When an O atom (neighbours Ga at 1.82 Å (which has 4 O), Ga at 1.86 Å (3 O), Zn at 1.95 Å (3 O); 2.93 Å from the defect) at an O vacancy (charge 0; the missing O was bonded to 3 Ga; nearest metals Ga at 1.4 Å, Ga at 1.6 Å, Ga at 2.6 Å, Ga at 3.3 Å and Ga at 3.3 Å) in amorphous ternary oxide containing gallium and zinc in a mole ratio of 5 to 1 (1 eV broadening, energy scale calibrated to ZnO's measured peak) is calculated with LAK with a full core hole on r²SCAN geometries (remark: not checked against measurements; a learned potential made the glass; includes a lasting rearrangement of the glass), the σ_peak (O K-edge absorption, 1st of 3 peaks) is 0.99 Mb, the σ_abs at O K-edge peak 2 of 3 is 1.03 Mb and the peak absorption cross section σ_peak at the oxygen K edge (3rd peak out of 3) is 0.55 Mb. When a Zn atom (bonded to 4 O at 1.93 to 2.00 Å) in amorphous oxide with a metal composition of In:Ga:Zn = 3:1:1 (defect-free, quenched sample 6) is calculated with LAK on r²SCAN geometries (remark: such values missed their lab check; a learned potential made the glass), the nuclear quadrupole coupling constant C_Q of ⁶⁷Zn is -5.8 MHz. We ran LAK on r²SCAN geometries on an O atom (bonded to 1 In and 1 Ga; 3.13 Å from the defect) at an O vacancy with one H 3.4 Å away (charge +1; as H on metal; the missing O was bonded to 1 In and 3 Ga; the metals nearest to the vacant site are Ga at 1.8 Å, Ga at 2.0 Å, Ga at 2.2 Å, In at 2.7 Å and Ga at 3.3 Å) in amorphous ternary oxide containing indium and gallium in a mole ratio of 1 to 2 (remark: such values missed their lab check; a learned potential made the glass) and found that its ¹⁷O NMR quadrupolar coupling parameter C_Q is -6.22 MHz. We ran r²SCAN+rVV10 on O/GaAs(110) with 8.9 O atoms nm⁻² adsorbed on the originally clean surface (1.35 nm² cell) (remark: a rebuilt layer, which a real surface needn't reach; this method missed its lab check on level shifts) and found that its valence band edge of the top half of the slab, referenced to the vacuum level is -5.72 eV and its lowest unoccupied state in the upper half of the slab, referenced to the vacuum level is -3.93 eV.